Computed values

Within r²SCAN, SrBa2B6O12 in No. 167 is found to have a m_e* (∥ ab) of 0.70 m₀ and an electron m* (∥ c) of 0.42 m₀.
Within r²SCAN, CdLi2K2F6 in No. 12 is found to have an electron m* at 9° relative to the c axis of 0.60 m₀, an electron m* (∥ b) of 0.66 m₀ and an electron effective mass at 9° from the normal to the bc plane of 0.70 m₀.
ScSr2SbO6 in No. 87 was studied in r²SCAN, where its m_e* (∥ ab) equals 0.61 m₀ and its electron m* (∥ c) equals 0.65 m₀.
TlBaPaS4 in I4mm was studied in r2SCAN+rVV10, where its m_e* (∥ ab) equals 1.9 m₀.
Hf2Sr2BaO7 in No. 139 was studied in r²SCAN, where its m_e* (∥ ab) equals 0.36 m₀ and its electron m* (∥ c) equals 28 m₀.
Mo2DyRbO8 in No. 164 was studied in r²SCAN, where its m_e* (∥ ab) equals 1.2 m₀ and its electron m* (∥ c) equals 6.3 m₀.
C13H23ClO in No. 4 was studied in r2SCAN+rVV10, where its electron effective mass along the a axis equals 0.71 m₀ and its electron m* (∥ b) equals 41 m₀.
EuGa3B4O12 in No. 5 was studied in r²SCAN, where its electron effective mass along the a axis equals 14 m₀, its electron m* (∥ b) equals 22 m₀ and its effective mass of electrons along the ab-plane normal equals 47 m₀.